Calculated properties

Tm2BaTe4 in Pnma by r2SCAN+rVV10 (remark: 4f moments left out) => net spin moment 0.00 μB per atom
ZrBeN2 in P3m1 by HSEsol => net spin moment 0.00 μB per atom
Zn4N2H4ClF5 in Pm by DFT-r2SCAN => net spin moment 0.00 μB per atom
Co3VHf2 in R-3m by DFT-r2SCAN => net spin moment 0.00 μB per atom
ZrHf5C6 in C2/m by DFT-r2SCAN => net spin moment 0.00 μB per atom
Cr3In2Cl8 in P-3m1 by r2SCAN+rVV10 (remark: the magnetic order is undecided) => net spin moment 0.92 μB per atom
SnRhSr2 in Amm2 by DFT-r2SCAN => net spin moment 0.00 μB per atom
GaAl15C4O16 in Pm by DFT-r2SCAN => net spin moment 0.00 μB per atom
sulvanite-type TaCu3S4 by HSEsol => net spin moment 0.00 μB per atom
UB6O12 in R-3 by r2SCAN+rVV10 => net spin moment 0.00 μB per atom
BiAgS2 in P-3m1 by r2SCAN+rVV10 => net spin moment 0.00 μB per atom
Ni7Zr2 in Fmmm by DFT-r2SCAN => net spin moment 0.00 μB per atom
ordered Ta0.8Nb0.2C in R-3m by DFT-r2SCAN => net spin moment 0.00 μB per atom
VNiCaO5 in P-1 by r2SCAN+U => net spin moment 0.00 μB per atom
Ta4CN3 in Fdd2 by DFT-r2SCAN => net spin moment 0.00 μB per atom
Ni2Mg7CaO10 in C2/m by r2SCAN+U+rVV10 => net spin moment 0.00 μB per atom